wurtzite boron nitride, +2% uniaxial strain along [0001], other dimensions held | DFT (PBEsol) | mean distance to the nearest neighbour 1.563 Å | shortest distance from N to its first shell of neighbours 1.563 Å | longest distance from N to its first shell of neighbours 1.607 Å
Na3Li3CdBr8 (C2/m), +1.5% biaxial strain in the (100) plane, other dimensions held | DFT (PBEsol) | mean distance to the nearest neighbour 2.816 Å | shortest distance from Li to its first shell of neighbours 2.779 Å | longest distance from Li to its first shell of neighbours 2.894 Å
osbornite (titanium nitride), +2% biaxial strain in the (110) plane, other dimensions held | DFT (PBEsol) | mean distance to the nearest neighbour 2.123 Å | shortest distance from N to its first shell of neighbours 2.123 Å | longest distance from N to its first shell of neighbours 2.144 Å
orthorhombic Au2GaSb (Pmn2_1, orthorhombic), on the lattice of Pt2GaSb | DFT (PBEsol) | mean distance to the nearest neighbour 2.644 Å | mean distance from the Au site to its first shell of neighbours 2.788 Å
InS (Pnnm), +1.5% shear strain between [100] and [001] | DFT (r2SCAN) | mean distance to the nearest neighbour 2.525 Å | shortest distance from In to its first shell of neighbours 2.525 Å | longest distance from In to its first shell of neighbours 2.800 Å
trigonal Pb5SiC2 (P3m1, trigonal), +1.5% biaxial strain in the (0001) plane, other dimensions held | DFT (PBEsol) | mean distance to the nearest neighbour 2.510 Å | shortest distance from C to its first shell of neighbours 1.438 Å | longest distance from C to its first shell of neighbours 1.438 Å
orthorhombic hafnium monosilicide (Cmmm, orthorhombic), on the lattice of TiSi | DFT (PBEsol) | mean distance to the nearest neighbour 2.617 Å | mean distance from the Hf site to its 12 nearest neighbours 2.720 Å
Li2TiWF12 (R-3m), +3% biaxial strain in the (0001) plane, other dimensions held | PBE+D3(BJ) | mean distance to the nearest neighbour 1.863 Å | shortest distance from F to its first shell of neighbours 1.857 Å | longest distance from F to its first shell of neighbours 1.896 Å
Ga2AlN3 (P3m1), +1.6% biaxial strain in the (10-10) plane, other dimensions held | DFT (PBEsol) | mean distance to the nearest neighbour 1.938 Å | shortest distance from N to its first shell of neighbours 1.921 Å | longest distance from N to its first shell of neighbours 1.987 Å
monoclinic ordered Hf0.4Zr0.6N (C2/m, monoclinic), +2.4% biaxial strain in the (010) plane, other dimensions held | DFT (PBEsol) | mean distance to the nearest neighbour 2.270 Å | shortest distance from Hf to its first shell of neighbours 2.254 Å | longest distance from Hf to its first shell of neighbours 2.296 Å
WSSe, 2D form, +2.4% biaxial strain in its plane | DFT (PBEsol) | mean distance to the nearest neighbour 2.459 Å | height between the outermost atoms 3.187 Å | shortest distance from Se to its first shell of neighbours 2.534 Å | longest distance from Se to its first shell of neighbours 2.534 Å
tetragonal MoGeNi (I4mm, tetragonal), on the lattice of MoGeSi | DFT (PBEsol) | mean distance to the nearest neighbour 2.617 Å | mean distance from the Ni site to its 10 nearest neighbours 2.653 Å